formula; symmetry; case; functional; remark; result
diamond cubic silicon; -; N–O complex (Nᵢ–Oᵢ), spin-polarized, total moment 0 μB at charge state +1 and 1 μB at charge state 0; DD-r²SCAN + one-dimensional multiphonon theory with HSE06 coupling; "one charge is never the lowest (negative U); one vibration describes it poorly; the carrier changes its orbital on the way; such values missed their lab check badly, and real capture can be far faster"; σ_p(T = 300 K) for direct multiphonon capture of a hole at a defect of charge 0 5.7e-17 cm²
β-silicon nitride; P6₃/m; P–vacancy complex (P_Si–V_N), on N bonded to 3 Si at 1.74 Å on average, magnetization 0 μB per cell at charge 0 and 1 μB per cell at charge -1; r²SCAN + one-dimensional multiphonon theory with HSE06 coupling; "one charge is never the lowest (negative U); from an extrapolated curve; depends on where the coupling is taken; such values missed their lab check badly, and real capture can be far faster"; electron-capture cross section of the 0 charge state at 300 K, direct multiphonon process 2.2e-16 cm²
rutile titanium dioxide; P4₂/mnm; Tc-on-Ti substitution (Tc_Ti), spin-polarized, total moment 2 μB at charge state -1 and 3 μB at charge state -2; HSE06 + one-dimensional multiphonon theory; "depends on the cell's size; from an extrapolated curve; such values missed their lab check badly, and real capture can be far faster"; "electron-capture cross section of the -1 charge state at 300 K, direct multiphonon process 1.5e-15 cm²; electron-capture cross section of the -1 charge state at 150 K, direct multiphonon process 1.5e-15 cm²; electron-capture cross section of the -1 charge state at 450 K, direct multiphonon process 1.6e-15 cm²; C_n (300 K, direct multiphonon capture, defect charge q = -1 before capture) 1.9e-08 cm³/s; activation energy of the electron capture cross-section near 300 K, charge state -1 0.00 eV"
wurtzite gallium nitride; P6₃mc; Zn–vacancy complex (Zn_Ga–V_Ga), spin state with total moment 0 μB for defect charge 0 and 1 μB for defect charge -1, metastable form of the defect at charge -1; HSE06 + one-dimensional multiphonon theory; "the same atoms are lower as another defect; such values missed their lab check badly, and real capture can be far faster"; "electron-capture cross section of the 0 charge state at 300 K, direct multiphonon process 3.3e-15 cm²; electron-capture cross section of the 0 charge state at 150 K, direct multiphonon process 4.7e-15 cm²; electron-capture cross section of the 0 charge state at 450 K, direct multiphonon process 2.6e-15 cm²; C_n (300 K, direct multiphonon capture, defect charge q = 0 before capture) 8.6e-08 cm³/s; activation energy of the electron capture cross-section near 300 K, charge state 0 -0.01 eV"
monoclinic HfO2; P21/c; In on Hf's site next to interstitial H, net spin 1 μB at charge -1 and 0 μB at charge -2, in a metastable form at charge -2; HSE06 + one-dimensional multiphonon theory; "one charge is never the lowest (negative U); a lower electronic state was found; the pair isn't bound at some charges; one charge would lose its carrier to a band; such values missed their lab check badly, and real capture can be far faster"; "electron-capture cross section of the -1 charge state at 300 K, direct multiphonon process 1.6e-19 cm²; electron-capture cross section of the -1 charge state at 150 K, direct multiphonon process 3e-22 cm²; electron-capture cross section of the -1 charge state at 450 K, direct multiphonon process 2.3e-18 cm²; C_n (300 K, direct multiphonon capture, defect charge q = -1 before capture) 1.5e-12 cm³/s; activation energy of the electron capture cross-section near 300 K, charge state -1 0.19 eV"
wurtzite aluminum nitride; P6₃mc; Co-on-Al substitution (Co_Al), spin-polarized, total moment 3 μB at charge state -1 and 2 μB at charge state -2; DD-r²SCAN + one-dimensional multiphonon theory with HSE06 coupling; "a real capture probably passes through an excited state; such values missed their lab check badly, and real capture can be far faster"; electron-capture cross section of the -1 charge state at 300 K, direct multiphonon process 3.3e-18 cm²
sapphire (aluminum oxide); -; As-on-Al substitution (As_Al), spin state with total moment 1 μB for defect charge -3 and 0 μB for defect charge -4, metastable form of the defect at charge -4; HISS + one-dimensional multiphonon theory with HSE06 coupling; "one charge is never the lowest (negative U); an unsure charge correction; the repulsion is overstated; depends on where the coupling is taken; such values missed their lab check badly, and real capture can be far faster"; electron-capture cross section of the -3 charge state at 300 K, direct multiphonon process 2.5e-22 cm²
4H-silicon carbide; -; Be–Mg complex (Be_Si–Mg_Si), on two quasi-cubic Si lattice sites, total spin moment 0 μB in the -2 charge state and 1 μB in the -3 charge state, a metastable rather than ground state in the -3 charge state; HSE06 + one-dimensional multiphonon theory; "the spin is unsure; the pair isn't bound at some charges; such values missed their lab check badly, and real capture can be far faster"; "electron-capture cross section of the -2 charge state at 300 K, direct multiphonon process 1.1e-21 cm²; electron-capture cross section of the -2 charge state at 150 K, direct multiphonon process 2.5e-23 cm²; electron-capture cross section of the -2 charge state at 450 K, direct multiphonon process 9.3e-21 cm²; C_n (300 K, direct multiphonon capture, defect charge q = -2 before capture) 2.1e-14 cm³/s; activation energy of the electron capture cross-section near 300 K, charge state -2 0.14 eV"
monoclinic gallium(III) oxide; -; N–vacancy complex (N_O–V_O), O sites with 3 Ga ligands, mean bond length 1.91 Å, and 4 Ga ligands, mean bond length 2.01 Å, net spin moment 0 μB when the charge is +1 and 1 μB when it is 0, metastable geometry at charge +1; HSE06 + one-dimensional multiphonon theory; "one charge is never the lowest (negative U); one vibration describes it poorly; from an extrapolated curve; other routes probably dominate; such values missed their lab check badly, and real capture can be far faster"; "electron-capture cross section of the +1 charge state at 300 K, direct multiphonon process 1.6e-18 cm²; electron-capture cross section of the +1 charge state at 150 K, direct multiphonon process 1.1e-23 cm²; electron-capture cross section of the +1 charge state at 450 K, direct multiphonon process 9.7e-17 cm²; C_n (300 K, direct multiphonon capture, defect charge q = +1 before capture) 3.7e-11 cm³/s; activation energy of the electron capture cross-section near 300 K, charge state +1 0.32 eV"
alpha-quartz silica; P3₂21; F–S complex (F_O–S_O), spin state with total moment 1 μB for defect charge 0 and 0 μB for defect charge -1, metastable form of the defect at charge -1; r²SCAN + one-dimensional multiphonon theory with HSE06 coupling; "one charge is never the lowest (negative U); one vibration describes it poorly; from an extrapolated curve; other routes probably dominate; such values missed their lab check badly, and real capture can be far faster"; σ_p(T = 300 K) for direct multiphonon capture of a hole at a defect of charge -1 1.8e-19 cm²
monoclinic IGZO; P2/m; Sn–vacancy complex (Sn_Ga–V_Zn), ordered-cation model, N↑ − N↓ equivalent to 1 μB at q = +2 and 0 μB at q = +1; HISS + one-dimensional multiphonon theory with HSE06 coupling; "one charge is never the lowest (negative U); other routes probably dominate; such values missed their lab check badly, and real capture can be far faster"; electron-capture cross section of the +2 charge state at 300 K, direct multiphonon process 2.3e-15 cm²
ordered Hf₀.₅Zr₀.₅O₂; Pc; oxygen–zirconium divacancy (V_O–V_Zr), O site, 2 Hf + 1 Zr neighbours at a mean 2.11 Å, net moment 1 μB at charge +1 and 0 μB at charge 0, metastable form at charge 0; HSE06 + one-dimensional multiphonon theory; "the host also self-traps holes; near or past the s-wave limit, so it only shows fast capture; such values missed their lab check badly, and real capture can be far faster"; "σ_p(T = 300 K) for direct multiphonon capture of a hole at a defect of charge 0 3.1e-14 cm²; σ_p(T = 150 K) for direct multiphonon capture of a hole at a defect of charge 0 4.9e-14 cm²; σ_p(T = 450 K) for direct multiphonon capture of a hole at a defect of charge 0 2.2e-14 cm²; hole trapping coefficient at 300 K via direct multiphonon emission, trap charge state 0 prior to capture 2.3e-07 cm³/s; E_a(σ_p) near 300 K, q = 0 before capture -0.02 eV"